Computed values

YCl [R-3m] was studied in PBE+D3(BJ), where its density of states within about 0.2 eV of the Fermi energy equals 1.607 states/eV per atom and its mean Fermi velocity ⟨vF⟩ equals 0.871 10⁵ m/s.
Within r2SCAN meta-GGA, a neutral Ti vacancy (site 1 of 2) in NbTi3O8 [Cmmm] (24-atom cell) is found to have an average displacement of first-nearest-neighbor atoms away from the defect site of 0.172 Å and a largest atomic shift in the host crystal of 0.254 Å.
Within HSE06@PBE, the Sr2MgB2O6 (100) surface [C2/m] (8.0 Å thick film) is found to have an ionization potential of 5.74 eV.
Within SevenNet-0 (machine-learned potential), MgCdZn4O6 [Cm] is found to have a shear modulus (VRH average) of 35.66 GPa, a Hill Young's modulus EH of 97.52 GPa, a frequency of the highest optical mode at Γ in the computed cell of 542.9 cm^-1 and an energy of mixing ΔE_mix (reference states: MgZn2O3 and CdZn2O3, both in space group Cmc21) of 8.655 meV atom⁻¹.
SrCaSnPbO6 [I-4] was studied in DFT (PBEsol), where its volumetric mass density equals 6.700 g cm⁻³, its mean nearest-neighbour distance equals 2.159 Å, its lattice constant a equals 5.698 Å, its lattice parameter c equals 8.391 Å, its average bond length from Sn to its 6 closest atoms equals 2.057 Å and its average bond length from Pb to its 6 closest atoms equals 2.152 Å.
Within r2SCAN+D3(BJ), a sheet of PbSnI6 [R3] (layer number N = 1) is found to have a theoretical Eg^dir of 1.235 eV.
Al3In5Ga2As10 [Pm] was studied in r2SCAN meta-GGA, where its ΔEf equals -0.45 eV per atom.
Within WC, the NiAg3 (111) surface [Pm-3m] (11.3 Å thick film) (remark: doubtful) is found to have a density of states within about 0.2 eV of the Fermi energy of 0.524 states/eV per atom.
Within WC, a neutral P-on-Al antisite in InAlPSb [Pmm2] (32-atom cell, from the pure elements) (remark: doubtful: it includes the strain energy of another functional's geometry) is found to have a defect formation energy of 1.90 eV.
Within DFT (PBEsol), a neutral Th vacancy defect (VTh) (site 1 of 2) in HfTh3Pd12 [P-3m1] (32-atom supercell, elemental reference states) is found to have a defect formation energy of 4.92 eV.
Within r2SCAN meta-GGA, a neutral C-on-N antisite (CN) in Nb2CN [Pmmn] (supercell of 32 atoms) is found to have a density of states within about 0.4 eV of the Fermi energy of 0.372 states/eV per atom.
the Mg2AuCd (110) surface [Fm-3m] (4.7 Å thick film) was studied in DFT (PBEsol), where its work function equals 3.97 eV.
Experimentally, Ni (Fm-3m) has a mean surface energy of 2.28 J/m². The (111) surface of Ni [Fm-3m] (4.0 Å film) was studied in DFT (PBEsol), where its γ_surf equals 2.27 J m-2.
A sheet of Bi2Sb4Se6Te3 [C2/m] (layer number N = 1) was studied in PET-MAD-S 1.6+D3(BJ) (machine-learned potential), where its cleavage energy Ecl equals 0.35 J m-2.
ordered WS1.25Se0.75 [P3m1] was studied in GFN1-xTB (tight binding), where its theoretical largest gap near EF equals 1.081 eV and its theoretical energy gap between occupied and unoccupied states equals 1.081 eV.
The (111) surface of L12 MnNi3 [Pm-3m] (4.1 Å film) was studied in DFT (PBE), where its work function equals 4.70 eV.